Simulation summary

trigonal AlInSbAs(112̄0) (P3m1, #156), t_film = 10.9 Å by PBEsol0 → theoretical band gap Eg 2.0 eV
tetragonal VTiO₄(100) (P4̄2₁m, #113), t_film = 4.6 Å by r2SCAN meta-GGA (remark: doubtful: it includes the strain energy of another functional's geometry) → E_surf 0.9 J m-2
tetragonal AgO (P4₂/mmc, #131), lithium incorporated on the silver sublattice, doped with 12.5% lithium by DFT (PBEsol) (remark: doubtful: the average over energy may be far from the value at the Fermi level itself, and can even change the other way) → density of states within about 0.4 eV of the Fermi energy 0.443 states/eV per atom
cubic CuFeMn₆ (Pm3̄, #200), neutral copper vacancy, supercell of 32 atoms by DFT (PBEsol) (remark: doubtful) → density of states within about 0.4 eV of the Fermi energy 1.383 states/eV per atom
MgCd2Zn2Te5 (Imm2), (010) surface, 6.7 Å film by DFT (PBEsol) → theoretical Eg (direct) 1.544 eV
ZnI2O6 (P3), sheet, 1 layer by PBEsol+D3 (remark: doubtful) → E_vac − E_CBM 1.8 eV
NiSi (Pmmn) by DFT (PBEsol) → ΔHf -0.5 eV atom⁻¹; vs measured: NiSi (Pnma): formation enthalpy -83.9 kJ/mol, or -0.435 eV/atom (298 K)
Bi₄Te₃S₃, 2D sheet by PBE+D3(BJ) → E_vac − E_CBM 5.1 eV
tetragonal BiF₅ (I4/m, #87), neutral fluorine vacancy (1-fold site), supercell of 24 atoms by DFT-LDA → theoretical largest spacing between adjacent energy levels near the Fermi level 3.089 eV, theoretical energy separation between the highest filled and lowest empty states 0.280 eV
FeCo, (112̄0) slab, thickness ~9 Å, Mo replacing the outermost Fe atoms by DFT (PBE) (remark: doubtful) → mean NN distance 2.408 angstrom, separation of the outermost nuclei along the surface normal 7.744 angstrom, dNN between a substituted site and the rest of the film 2.420 angstrom
trigonal ZnMgO₂ (P3m1, #156), neutral oxygen vacancy (site 2 of 8), 48-atom supercell, referenced to the pure elements by DFT-LDA → E_form 4.3 eV
cubic NiVSi(110) (F4̄3m, #216), t_film = 3.8 Å by DFT (PBEsol) (remark: doubtful) → density of states within about 0.2 eV of the Fermi energy 0.419 states/eV per atom, spin polarization near EF 45.58 %
KO₃Cl phase II(112̄0), t_film = 5.7 Å by HSE06@PBE → ionization energy 7.7 eV
monoclinic BiGaRu₂(001) (P2₁, #4), t_film = 5.1 Å by DFT (PBEsol) → mean NN distance 2.539 angstrom, slab thickness d between the centres of the outermost atoms 4.014 angstrom, separation of the closest pair of atoms 2.462 angstrom
trigonal ZnHgSSe(112̄0) (P3m1, #156), t_film = 8.1 Å by DFT (PBEsol) → mean NN distance 2.391 angstrom, slab thickness d between the centres of the outermost atoms 7.020 angstrom, separation of the closest pair of atoms 2.250 angstrom
hexagonal MoW₃S₈ (P6̄m2, #187), neutral sulfur vacancy (site 1 of 4), 48-atom supercell, referenced to the pure elements by DFT (PBE) (remark: doubtful: it includes the strain energy of another functional's geometry) → E_form 3.0 eV
tetragonal CuZrSiAs(100) (P4/nmm, #129), t_film = 5.5 Å by r2SCAN meta-GGA → density of states within about 0.2 eV of the Fermi energy 0.564 states/eV per atom
rhombohedral W₂Hf₂C₃ (R3̄m, #166), neutral carbon vacancy (next to 3 Hf and 3 W), supercell of 28 atoms by DFT (PBE) → mean outward relaxation of the nearest neighbours around the defect 0.035 angstrom, max. displacement of host atoms 0.105 angstrom
Sn3SSe5, neutral Se vacancy (site 1 of 5) in a sheet, 27-atom cell, from the pure elements by DFT (PBE) (remark: doubtful: it includes the strain energy of another functional's geometry) → E_form 1.2 eV
triclinic Au₂AgRb₃C₆N₆ (P1̄, #2) by DFT (PBE) → ρ_calc 3.083 g cm⁻³, mean NN distance 1.623 angstrom, lattice parameter a 7.999 angstrom, b-axis lattice constant 8.001 angstrom, length of lattice vector c 9.955 angstrom, Au–neighbour distance averaged over the 2 closest atoms 1.977 angstrom
orthorhombic In₂Ag₂TeSe₃ (Fmm2, #42) by MACE-MPA-0 (machine-learned potential) → mean atomic volume 31 Å3/atom
MoSSe (Cm) by PET-OMAD-S (machine-learned potential) (remark: doubtful: it includes the strain energy of another functional's geometry) → ΔHf -0.8 eV atom⁻¹
rhombohedral Zn₃GeO₄(112̄0) (R3m, #160), t_film = 8.5 Å by PBEsol+D3(BJ) (remark: doubtful: it includes the strain energy of another functional's geometry) → E_surf 0.9 J m-2
matlockite (PbFCl) (P4/nmm, #129), (100) surface plane, t_film = 10.2 Å by DFT-LDA → ionization energy 6.6 eV